crystal & method & calculated optical gap by G0W0 and the Bethe-Salpeter equation [eV] & energy of the lowest direct exciton by G0W0 and the Bethe-Salpeter equation [eV] & binding energy of the lowest singlet exciton on G0W0's levels [eV] \\
\hline
antifluorite Na$_2$Te & G0W0 with the Bethe-Salpeter equation (from r2SCAN) & 3.77 & 3.77 & 0.25 \\